Computed values

r2SCAN+rVV10 shifted to the HSE06 gap gives C28H24Co2N6O12 (space group P-1) an onset of direct absorption at 1 per μm of 3.71 eV, a calculated onset above band gap of 0.11 eV, an onset of direct absorption at 10 per μm of 4.70 eV, a direct absorption at 589 nm of 0.00 per μm and an efficiency of an ideal solar cell 0.5 μm thick by direct absorption of 0.5 %.
DFT-HSE06 gives Li2Ni3AsO8 (space group R-3) a sizes of the largest moments within atomic spheres (Ni) of 0.87 μB.